Calculated properties

formula; symmetry; case; functional; result
Pt5Cu2Ni intermetallic; R-3m, no. 166; -; PBEsol; "density 17.62 g cm⁻³; mean NN distance 2.551 Å; a-axis lattice constant 4.258 Å; length of lattice vector c 20.91 Å; average distance from the Pt site to its first coordination shell 2.729 Å"
Fe5Ga2Pb intermetallic; I4/mmm, no. 139; -; PBEsol; "density 9.992 g cm⁻³; mean NN distance 2.486 Å; a-axis lattice constant 4.318 Å; length of lattice vector c 11.16 Å; mean bond length between the Pb site and its 8 nearest neighbours 2.650 Å"
Ru7RhNi2 intermetallic; P3m1, no. 156; -; r2SCAN; "density 11.83 g cm⁻³; mean NN distance 2.584 Å; a-axis lattice constant 2.682 Å; length of lattice vector c 20.90 Å; mean bond length between the Rh site and its 12 nearest neighbours 2.681 Å"
Au8Ag intermetallic; I4/mmm, no. 139; +1% strain applied along the [110] axis; r2SCAN; density 17.50 g cm⁻³
Pd3NiGe4 (palladium nickel germanide); Pm, no. 6; -; r2SCAN; "density 8.969 g cm⁻³; mean NN distance 2.445 Å; a-axis lattice constant 5.645 Å; lattice constant b 3.554 Å; length of lattice vector c 6.169 Å; ∠(a, c) of the conventional cell 90.06 deg"
SnTiO3 (tin titanium oxide); I4/m, no. 87; -; r2SCAN; "density 4.953 g cm⁻³; mean NN distance 1.897 Å; a-axis lattice constant 12.39 Å; length of lattice vector c 3.750 Å; mean bond length between the Sn site and its 5 nearest neighbours 2.408 Å"
CsTlRuF6 (cesium thallium ruthenium fluoride); F-43m, no. 216; -; r2SCAN; "density 5.407 g cm⁻³; mean NN distance 2.196 Å; a-axis lattice constant 8.788 Å; mean bond length between the Cs site and its 12 nearest neighbours 3.118 Å"
FeRhPtAu5; Pmm2; -; r2SCAN; "density 17.11 g cm⁻³; mean NN distance 2.739 Å; a-axis lattice constant 3.931 Å; lattice constant b 4.137 Å; length of lattice vector c 7.986 Å; mean bond length between the Rh site and its 12 nearest neighbours 2.810 Å"